First-principles data

Task: estimate the ωB97X-D3(BJ) result for the reactant complex of the gas-phase protolysis Ir(Me-amd)(CO)2 + CH3OH → Ir(CH3O)(CO)2 + HMe-amd (singlet; HMe-amd: N,N'-dimethylacetamidine, Me-amd: N,N'-dimethylacetamidinate).
Answer: molar entropy at 298 K and 1 bar referenced to the isolated reactants -142.5 J/(mol K) and Hirshfeld partial charge summed over the first reactant's atoms 0.05 e

Q: What does HISS give for interstitial In near the a-Al2O3/a-InGa3Zn2O8 interface (2.8 Å into the amorphous InGa3Zn2O8 from interface 1, bonded to 6 O at charge +3, bonded to 1 Ga + 3 O at charge +1) (remark: one site in one model; a metastable level in HSE06; the glass itself may hold the carrier; the same calculation in HSE06 missed its lab check)?
A: The E(+2/+1) − E_V, with E_V of amorphous InGa3Zn2O8 is 3.14 eV.

Q: What does LDA give for perovskite BaTiO3 with 2 Nd for Ba and 1 Ba vacancy in 8 formula units (lowest arrangement found, stress-free, space group P4mm, pseudocubic axes a ≤ b ≤ c, single domain at 0 K and fixed strain) (remark: the same calculation in r2SCAN+rVV10 missed its lab check; the cell is polar, so this may be a frozen ferroelectric's response)?
A: The large-signal permittivity along b over ±1 MV/cm is 204, the field-induced polarization along b at 1 MV/cm is 18.00 μC/cm² and the stored energy density U under an electric field of 1 MV/cm along b is 6.32 J/cm³.

Q: What does r²SCAN give for an In atom (bonded to 4 O and 1 H; to 5 O without the defect; 2.01 Å from the defect) at an O vacancy holding two H (charge +2; as one H on metal and a hydroxyl; the missing O was bonded to 3 In and 1 Ga; nearest metals In at 2.0 Å, In at 2.2 Å, Ga at 2.4 Å, In at 2.8 Å and In at 3.8 Å) in amorphous oxide of In and Ga in the atomic ratio 1:1 (remark: such values missed their lab check, which had only other elements; a learned potential made the glass)?
A: The QCC C_Q for In-115 is 176 MHz and the η_Q is 0.71.

Task: estimate the r2SCAN+rVV10 result for the band of the S-H stretch of weakly hydrogen-bonded SH2 bonded to Zn (the lower in wavenumber of 2 such; one mode per cell) at the reacting site before the step S-H* + MoO2Cl2 → S-MoO2Cl* + HCl on zinc-blende ZnS(110), with one H2S for each top Zn, a third of them split into SH and H (1.2 nm² cell).
Answer: harmonic vibrational frequency 2338 cm⁻¹ and harmonic vibrational frequency upon H-to-D isotopic substitution 1682 cm⁻¹

Q: What does r2SCAN on r2SCAN+rVV10 geometries give for a C atom (bonded to 3 H and N; one of 3 alike) of intact adsorbed NMe3 on clean m-HfO2(-111) (at a coverage of 0.76/nm²)?
A: The ground-state QTAIM charge of C is 0.26 e, the Bader charge on C in the core-hole state, including the charge of the hole is -0.82 e, the increase in the adsorbate's Bader electron population with the core hole (an overestimate of the charge transfer) is 0.14 and the spread of the C 1s initial-state shifts across like atoms (highest minus lowest) is 0.32 eV.

Q: What does optB88-vdW//rev-vdW-DF2 give for Al(N(CH3)2)(dmap) adsorbed on Al/Cu-terminated θ-CuAl2(101) (dmap: 1-dimethylamino-2-propoxide) (remark: the same calculation in rev-vdW-DF2 missed its lab check)?
A: The formation energy E_f with respect to solid aluminum and gaseous CH4, H2O, NH3 and H2 is 2.44 eV.

Task: estimate the HISS + transition-state theory with a kT/h prefactor result for a near-interface Al-O bond (regular, non-defective) in SiO2 on polar-face Al0.25Ga0.75N (0.1 Å into the amorphous SiO2 from interface 1, the metal face, (0001), of Al0.25Ga0.75N against SiO2, total charge 0, reaction: Al-O + H2 → Al-H + H-O) (remark: one path at one site in one model; the reactants have a lower arrangement; not checked against measurements).
Answer: base-10 logarithm of the zero-point-corrected forward rate in s⁻¹ at 125 °C 5.5 and base-10 logarithm of the zero-point-corrected forward rate in s⁻¹ at 400 °C 8.7

Q: What does PBEsol give for diffusion of the pair of substitutional Cl and a vacancy on Al sites along the coincidence interface of Al3Sc(111) with N-terminated WC-type TaN(0001) (lattices matched 1:4 by surface cells, in-plane rotation 0°, TaN lattice strained to fit by -1.6% and -1.6%) (remark: the same calculation in r2SCAN missed its lab check; an idealized interface)?
A: The defect segregation energy, E_seg, from the Al3Sc bulk to the boundary (negative for attraction) is -0.99 eV.

Q: What does r2SCAN on HSE06 geometries give for C on Al's site next to Ca on Al's site in α-Al2O3 in R-3c (charge -3, spin 1/2, about C1 symmetry, nucleus: Al with 3 O at 1.77 to 1.86 Å and 1 C at 2.04 Å, 2.04 Å from the atom with the most spin)?
A: The spin density integrated over the atom's Voronoi cell is 0.011 electrons.

Task: estimate the rev-vdW-DF2 result for the splitting of surface-bound NH3 into surface-bound NH2 and H on the rhodium (211) surface already carrying 1.7 cyclopentadienyl ligands per square nanometer (surface cell area 1.78 nm²) (remark: this method missed its lab check on clean surfaces' barriers; the search may have missed a lower arrangement of the layer; the clean surface's cell may differ in width).
Answer: transition-state destabilisation relative to the clean surface, both energies referenced to the gas (positive = less stable) 0.16 eV

Task: estimate the r²SCAN result for the recoil ejection of GeCl3 from the surface of p(2×2)-reconstructed Ge(100) slab (initially adsorbate-free, tilted dimers) with Cl added at a surface density of 9.4 nm⁻² (GeCl3 recoiling as a unit along the outward normal, bound to the surface by 1 Ge–Ge bond, its Ge initially 1.39 Å below the uppermost atom, 1.28 nm² supercell at 0 K) (remark: on a coarse k-mesh that may miss the band edges).
Answer: calculated slab E_g before the momentum kick 1.35 eV

Q: What does r²SCAN give for a free-standing 4.71 nm thick (010) film of ZrSi2 in Cmcm (31 atomic layers, both faces Si-terminated and cut 2.14 Å above the next Zr layer, 300 K, current along [100]) (remark: not checked against measurements)?
A: The ballistic conductance normalised to width is 19.3 G₀/nm, the Sharvin conductance per unit cross section G_Sh/A is 0.318 ×10¹⁵ S/m², the ratio of ballistic conductance per cross-sectional area to that of the bulk is 0.959 and the conductivity ratio σ/σ_bulk assuming equal, constant relaxation times is 0.813.

Q: What does RPBE at r2SCAN's lattice give for the Si_Al–B_Al pair in wurtzite aluminum nitride (charge -1, C1 symmetry, local vibrational mode: the 2nd highest of 4, mainly a stretch of N-B, in a phonon gap) (remark: its lab check passed, but had no case like this)?
A: The harmonic frequency is 605 cm⁻¹.

Task: estimate the PBEsol on HSE06 geometries result for the Zn_Sn–Sb_Sn pair in cassiterite (tin dioxide) (charge 0, spin 1/2, about Cs symmetry, nucleus: Sn with 6 O at 2.06 to 2.08 Å, 4.8 Å from the atom with the most spin, mean of 2 alike) (remark: the isotropic part lacks core polarization).
Answer: isotropic component of the tin-119 hyperfine tensor 23.5 MHz and axial component b of the tin-119 hyperfine tensor (A∥ = A_iso + 2b) -0.20 MHz

Q: What does PBEsol ΔSCF on r2SCAN+rVV10 geometries give for a C atom (bonded to 2 H, C and Ru, and to Ru of the surface) of intact adsorbed (2,4-dimethylpentadienyl)(ethylcyclopentadienyl)ruthenium on bare, unpassivated (110) RuAl (at a coverage of 1.00/nm²) (remark: its lab check passed, but had no case like this; partly dissociated, with a bond stretched by over 18%)?
A: The C 1s binding energy (referenced to the Fermi level, calibrated to one measured line) is 284.37 eV.

Task: estimate the LAK on r2SCAN geometries result for cubic ZnS (F-43m) with I on 3.12% of the S sites (8.0×10²⁰ cm⁻³) (periodic array of neutral dopants, at the undoped r2SCAN lattice, no spin-orbit coupling) (remark: the same calculation in HSE06 missed its lab check).
Answer: calculated E_g(charged) − E_g(neutral) for the undoped host with as many extra electrons in jellium -0.001 eV

Task: estimate the transition-state theory on r2SCAN+rVV10 result for the reaction Si-H* + Ti(OMe)4 → Si-Ti(OMe)3* + MeOH (ligand exchange on a hydrogen-ended surface) on Si(100)-(2×1), with one H on each dimer atom (1.18 nm² cell) (remark: not checked against measurements).
Answer: log10(k_f/s⁻¹) at 100 °C starting from the adsorbed pre-reaction complex -3.7, log10(k_f/s⁻¹) at 200 °C starting from the adsorbed pre-reaction complex -0.2, log10(k_f/s⁻¹) at 300 °C starting from the adsorbed pre-reaction complex 2.0 and log10(k_f/s⁻¹) at 400 °C starting from the adsorbed pre-reaction complex 3.6

Task: estimate the HSE06 on r2SCAN geometries result for an O atom (bonded to 1 Ga and 3 Zn at 1.93 to 2.04 Å) in amorphous Ga-Zn oxide (Ga:Zn = 1:2) (defect-free, quenched sample 6) (remark: such values missed their lab check; a learned potential made the glass).
Answer: ¹⁷O C_Q 1.37 MHz

Q: What does HSE06 give for interstitial Mo in GaAl3P4 in P-43m (an ordered alloy) (remark: a lower state may be missing; this method missed its lab check on levels)?
A: The spectral width of the emission at T = 300 K (h⁺ capture, initial q = 0) is 0.24 eV.

Task: estimate the r²SCAN result for an O atom (bonded to 4 Zn at 1.92 to 2.07 Å) in amorphous In-Zn oxide (In:Zn = 1:3) (defect-free, quenched sample 7) (remark: such values missed their lab check; a learned potential made the glass; the sign means little, as η is near 1).
Answer: ¹⁷O C_Q -2.12 MHz and η_Q 0.90

Q: What does LDA give for a bilayer of PtSSe (Se-Pt-S from the bottom) on PtS2 in AbC CbA stacking (sites lettered from the bottom, anions in capitals, strained to a common lattice) (remark: not checked against measurements)?
A: The relative stacking energy (AbC AcB set to zero) is 121.75 meV per unit cell, the d_int (distance between the layers' facing atomic planes) is 3.689 Å and the Δφ (electrostatic potential in vacuum, above minus below) is -592.6 mV.

Q: What does PBE0-D3(BJ)//ωB97X-D3(BJ) give for the vapor-phase conversion of BH(CH3)2 and AlH3 into BH2CH3 and AlH2(CH3) by exchange of ligands (remark: not checked against measurements)?
A: The enthalpy change of the reaction at 298 K is 12.7 kJ/mol.

Q: What does r2SCAN ΔSCF on HSE06 geometries give for an O atom (bonded to 3 Al at 1.80 to 2.09 Å; 3.9 Å from the defect's centre; 2.7 Å into the amorphous Al2O3 from the interface) at interstitial H (charge +1; 0.1 Å into the amorphous Al2O3 from the interface) in a stack of amorphous Al2O3 on amorphous SiO2 (remark: atoms' shifts narrowly missed their lab check; one small model of the interface; includes a wider rearrangement of the stack)?
A: The O 1s core-level shift with respect to the mean binding energy in the interior of a-Al2O3 without the defect is 0.59 eV.